r²SCAN run on oxygen solute at the Σ11[1-10](113) symmetrical tilt grain boundary in face-centered cubic iridium, most stable site, one solute atom per 0.86 nm² finished: shortest O–Ir interatomic distance involving the solute = 1.92 Å, Q_Bader(O solute) = -0.81 e, site volume of the O solute from Voronoi tessellation = 14.7 Å^3
r²SCAN run on O at the coincidence interface of Ir(111) with O-terminated α-quartz SiO2(0001), most stable site, one solute atom per 0.83 nm², matched at 13:4 surface cells, rotated by 13.9°, SiO2 strained by -0.4% and -0.4% (remark: an idealized interface, with no sites tried inside the SiO2; the partner has distorted) finished: shortest O–Ir interatomic distance involving the solute = 1.95 Å, d_min(O-O) at the solute = 2.54 Å, Q_Bader(O solute) = -0.86 e, site volume of the O solute from Voronoi tessellation = 11.9 Å^3